Q: What does PBEsol give for HgZn4Te4S (space group I-4)?
A: The crystal density is 6.183 g/cm^3, the nearest-neighbor distance averaged over all atoms is 2.507 Å, the lattice parameter a is 9.477 Å, the c is 6.007 Å, the S–neighbour distance averaged over the 4 closest atoms is 2.354 Å and the Te–neighbour distance averaged over the 4 closest atoms is 2.670 Å.